According to r2SCAN on HSE06 geometries, a substitutional Hf impurity at the La site paired with a substitutional N impurity at the O site (Hf$_{La}$–N$_{O}$) in hexagonal La$_{2}$O$_{3}$ (P-3m1, No. 164) (charge +1, spin 1/2, on the O site with 6 La at a mean 2.73 Å, about C1 symmetry, nucleus: Hf with 5 O at 2.04 to 2.19 Å and 1 N at 2.32 Å, part of the defect, 2.32 Å from the atom with the most spin) (remark: this charge is never the stable one; the isotropic part lacks core polarization) has a ¹⁷⁷Hf Fermi contact hyperfine interaction of -19.8 MHz and a dipolar ¹⁷⁷Hf hyperfine coupling constant T (A∥ = a$_{iso}$ + 2T) of 0.32 MHz.
According to HSE, a substitutional N impurity at the O site paired with a substitutional S impurity at the O site (N$_{O}$–S$_{O}$) in monoclinic HfO$_{2}$ (charge 0, spin 1/2, on the O site with 4 Hf at a mean 2.20 Å and the O site with 3 Hf at a mean 2.08 Å, about C1 symmetry, nucleus: Hf with 5 O at 2.06 to 2.25 Å, 1 N at 2.18 Å and 1 S at 2.59 Å, 2.18 Å from the atom with the most spin) (remark: this charge is never the stable one; the isotropic part lacks core polarization) has a ¹⁷⁷Hf Fermi contact hyperfine interaction of -18.4 MHz and a dipolar ¹⁷⁷Hf hyperfine coupling constant T (A∥ = a$_{iso}$ + 2T) of 2.03 MHz.
According to HSE, a substitutional N impurity at the O site paired with a substitutional Y impurity at the Zr site (N$_{O}$–Y$_{Zr}$) in HfZrO$_{4}$ (Pc, No. 7) (polar orthorhombic phase, Hf and Zr in alternate (001) planes, charge +1, spin 1/2, on the O site with 2 Hf and 1 Zr at a mean 2.11 Å, about C1 symmetry, nucleus: Hf with 6 O at 2.07 to 2.29 Å and 1 N at 2.23 Å, 2.23 Å from the atom with the most spin) (remark: the isotropic part lacks core polarization) has a ¹⁷⁷Hf Fermi contact hyperfine interaction of 6.98 MHz and a dipolar ¹⁷⁷Hf hyperfine coupling constant T (A∥ = a$_{iso}$ + 2T) of 4.00 MHz.
At the DD-PBE0 on HSE06 geometries level, Ti on Hf's site in HfSiO4 (I41/amd) (charge -2, spin 1, about Cs symmetry, nucleus: Hf with 8 O at 2.06 to 2.36 Å, 3.51 Å from the atom with the most spin) (remark: hardly checked against measurements for such a metal; the isotropic part lacks core polarization) shows a ¹⁷⁷Hf Fermi contact hyperfine interaction of 4.67 MHz and a dipolar ¹⁷⁷Hf hyperfine coupling constant T (A∥ = a$_{iso}$ + 2T) of -0.12 MHz.
At the DD-PBE0 on HSE06 geometries level, a substitutional Hf impurity at the Al site paired with an O vacancy defect (Hf$_{Al}$–Vac$_{O}$) in corundum (Al$_{2}$O$_{3}$) (charge 0, spin 1/2, about C1 symmetry, nucleus: Hf with 5 O at 2.02 to 2.34 Å, part of the defect and with the most spin) (remark: hardly checked against measurements for such a metal; the orbital term is left out, and may be large; the isotropic part lacks core polarization) shows a ¹⁷⁷Hf Fermi contact hyperfine interaction of 5.22 MHz and a dipolar ¹⁷⁷Hf hyperfine coupling constant T (A∥ = a$_{iso}$ + 2T) of -19.1 MHz.
According to r2SCAN on HSE06 geometries, a substitutional Hf impurity at the Si site paired with a substitutional N impurity at the O site (Hf$_{Si}$–N$_{O}$) in quartz (SiO$_{2}$) (P3$_{2}$21, No. 154) (charge +2, spin 1/2, about C1 symmetry, nucleus: Hf with 5 O at 1.87 to 2.47 Å and 1 N at 2.15 Å, part of the defect, 2.15 Å from the atom with the most spin) (remark: the isotropic part lacks core polarization) has a ¹⁷⁷Hf Fermi contact hyperfine interaction of -27.0 MHz and a dipolar ¹⁷⁷Hf hyperfine coupling constant T (A∥ = a$_{iso}$ + 2T) of 1.79 MHz.